Simulation summary

| compound | symmetry | case | theory | remark | result |
|---|---|---|---|---|---|
| amorphous InGaZnO_x (In/Ga/Zn molar ratio 1/1/4) | - | O atom (bonded to 2 In and 2 Zn at 1.97 to 2.27 Å), defect-free, quenched sample 6 | r2SCAN with semicore states | such values missed their lab check; a learned potential made the glass | ¹⁷O quadrupolar coupling constant C_Q -2.25 MHz |
| chlorine-terminated silicon (100) in the 2×1 reconstruction (one Cl at each end of every dimer) | - | one impact of a neutral 5 eV F atom, incident along the normal, on a line that passes 1.91 Å from Si 1.2 Å below the top and 0.14 Å from Si 2.5 Å below the top, slab at 0 K, depths below the host's highest atom, negative above it | r2SCAN molecular dynamics | one trajectory, not a mean | depth of the projectile at t = 50.4 fs -0.11 Å; depth of the projectile at t = 57.8 fs 0.51 Å; depth of the projectile at t = 68.1 fs 1.19 Å; depth of the projectile at t = 137.7 fs 0.79 Å; depth of the projectile at t = 179.2 fs 1.06 Å; depth of the projectile at t = 262.7 fs 1.10 Å |
| bare monoclinic ZrO2(001) | - | ordered monolayer of the alcohol C10H5F17O (R-OH → RO* + H*, R = 1H,1H,2H,2H-perfluorodecyl, H* on a surface anion), 3.73 molecules per nm², 1 per cell | rev-vdW-DF2 | this kind of calculation missed its lab check; such tilts were far too large | tilt angle of the tails relative to the surface normal 20 ° |
| MgSiO₃ in non-crystalline form | - | one He atom | transition-state theory on rev-vdW-DF2 on r2SCAN+rVV10 geometries | not checked against measurements; a learned potential made the glass; uncertain by an order of magnitude or more; a real film may be far more permeable | log10 of the permeability coefficient in mol/(m·s·Pa) at infinite dilution and 25 °C, median over 5 simulation cells -32.0; log10 of the permeability coefficient in mol/(m·s·Pa) at infinite dilution and 200 °C, median over 5 simulation cells -25.1; log10 of the permeability coefficient in mol/(m·s·Pa) at infinite dilution and 400 °C, median over 5 simulation cells -21.7; log10 of the permeability coefficient in mol/(m·s·Pa) at infinite dilution and 900 °C, median over 5 simulation cells -18.1 |
| amorphous InGaZnO_x (In/Ga/Zn molar ratio 1/3/2) | - | Zn atom (bonded to 4 O; 3.74 Å from the defect) at interstitial H (charge -1; as a hydroxyl; nearest metals Ga at 2.3 Å, Zn at 2.4 Å, Zn at 2.7 Å, In at 2.8 Å and Ga at 2.8 Å) | HSE06 on r2SCAN geometries | such values missed their lab check; a learned potential made the glass; metals trap two of the electrons, and in HSE06 such forms are almost never as stable as charge +1; includes a lasting rearrangement of the glass; the sign means little, as η is near 1 | electric quadrupole interaction constant C_Q(⁶⁷Zn) 19.9 MHz |
| Ge(110) with a single hydrogen atom chemisorbed on each first-layer germanium atom | - | etch step (*Ge)(*GeH)2GeH + HF(g) + H2O(g) → (*GeH)2GeHF + *GeH + H2O(g) (HF breaking the Ge-Ge back bond, with H2O as the proton's relay), 1.36 nm² cell | transition-state theory on rev-vdW-DF2//r2SCAN+rVV10 | r2SCAN+rVV10 missed its lab check on barriers; this method's largest rise lies between other states | common logarithm of the rate coefficient in s⁻¹ for crossing the barrier from the adsorbed state at 25 °C -13.9; common logarithm of the rate coefficient in s⁻¹ for crossing the barrier from the adsorbed state at 250 °C -3.7; common logarithm of the rate coefficient in s⁻¹ for crossing the barrier from the adsorbed state at 600 °C 1.6 |
| AlH₃ on the (111) surface of platinum | - | - | rev-vdW-DF2 | - | closest Al(ads)–Pt(surf) contact 2.41 Å; closest H(ads)–Pt(surf) contact 1.63 Å; longest Al–H bond in the adsorbed species 1.96 Å |
| RuO4 adsorbed on bare Si0.5Ge0.5(100), with buckled dimers (p(2×2)) | - | coverage 0.82 per nm², intact | r2SCAN+rVV10 | this method missed its lab check; not fully relaxed; partly dissociated, with a bond stretched by over 18%; the gap nearly closes, so it's sensitive to the cell and method; one random arrangement of the alloy; at best metastable, as a reacted form is lower in r2SCAN+rVV10 | adsorption energy E_ads (negative = exothermic) -6.12 eV |
| Na₂Si₂O₅ in non-crystalline form | - | one Ar atom, at one cell's bottleneck, in a ring of 2 Na, 5 Si and 7 O atoms, centred 1.3 Å from the nearest atom of the undisturbed glass, closest contact Ar to O 2.60 Å | r2SCAN+rVV10 | not checked against measurements; a learned potential made the glass; bonds of the glass change | permeation activation energy EP (maximum along the most favorable pathway through the glass, measured from the free gas) 1.44 eV; diffusion energy barrier ΔE_diff (top of the easiest pathway through the glass, with the lowest-energy site as zero) 1.38 eV; ZPVE contribution to the permeation energy barrier 0.03 eV |
| bare Ta(110) | - | reaction NH2* → NH* + H* (ligand's decomposition on a metal; following NH3 → NH2* + H), 1.23 nm² cell | r2SCAN+rVV10 | - | Bader charge of the reacting N atom at the transition state -1.37 e; Bader charge of the reacting H atom at the transition state 0.00 e |
| a shorted capacitor of polar (Pca21) Hf0.5Zr0.5O2 (001) between Ti-ended TiN(111) electrodes | - | 8 cation planes thick, ordered alloy, rock-salt TiN strained to fit the film, abrupt single-domain model, polarization counted from cubic fluorite, with Ru in place of the metal of the electrode's first plane at its top interface, polarized away from the top interface, at the interface that the polarization points toward | r2SCAN+rVV10 | not checked against measurements; the film became distorted at an interface; the film reconstructed here | areal density of Zr(film)–Ti(electrode) contacts 13.9 per nm²; smallest interatomic separation between film-side Zr and electrode-side Ti 2.88 Å; average Zr(film)–Ti(electrode) contact distance 3.38 Å |
| ZrAl₃ | I4/mmm, tetragonal | nitrogen-vacancy pair (Nᵢ–V(Zr)), D023 structure | LAK + defect scattering theory | not checked against measurements; another form has nearly the same energy | Δρ0,avg/c in the dilute limit 46.7 μΩ cm per at.% |
| amorphous InGaZnO4 (cooled at 3 K/ps) | - | O atom (bonded to 2 In and 1 Zn; 3.92 Å from the defect) at an O vacancy with one H 3.6 Å away (charge -1; as H on metal; the missing O was bonded to 2 In and 1 Zn; the metals nearest to the vacant site are Zn at 1.4 Å, Ga at 1.5 Å, In at 2.4 Å, Zn at 2.9 Å and Zn at 3.5 Å) | LAK on r2SCAN geometries | such values missed their lab check; a learned potential made the glass; metals trap two of the electrons, and in HSE06 such forms are almost never as stable as charge +1 | ¹⁷O quadrupolar coupling constant C_Q 4.20 MHz |
| amorphous InGaZnO_x (In/Ga/Zn molar ratio 2/3/1) | - | In atom (bonded to 7 O; to 6 O without the defect; 3.33 Å from the defect) at an O vacancy with one H 6.0 Å away (charge -1; as H on metal; the missing O was bonded to 1 In and 2 Ga; the metals nearest to the vacant site are In at 2.0 Å, Zn at 2.3 Å, Ga at 2.5 Å, Ga at 3.0 Å and In at 3.1 Å) | HSE06 on r2SCAN geometries | such values missed their lab check, which had only other elements; a learned potential made the glass; it may ionize in a larger cell; metals trap two of the electrons, and in HSE06 such forms are almost never as stable as charge +1 | quadrupole coupling constant C_Q of ¹¹⁵In 213 MHz |
| Pb substituting for Au at the Σ7 (321)[-111] symmetric tilt grain boundary in fcc Au | - | one Pb atom per 0.32 nm² of boundary, pulled along its normal at 0 K with the lateral lattice held, 44-site bicrystal 5.1 Å across at its narrowest with boundaries 12 Å apart, strain counted from the clean bicrystal's length, tension positive | RPBE | - | tensile stress at 0% strain -3.3 GPa; tensile stress at 3% strain 0.9 GPa; tensile stress at 6% strain 3.5 GPa; tensile stress at 9% strain 4.8 GPa; tensile stress at 12% strain 5.1 GPa; tensile stress at 12.75% strain 4.6 GPa |
| O vacancy in the near-interface region of SiO₂ on polar-face GaN | - | 6.1 Å into the amorphous SiO2 from interface 1, the Ga face, (0001), of GaN against SiO2, total charge 0, reaction: Si-Si + H2 → Si-H + H-Si | HISS | one path at one site in one model; may include a change elsewhere in the stack; not checked against measurements | forward energy barrier 2.03 eV; reverse activation energy 4.06 eV; EFS − EIS -2.03 eV |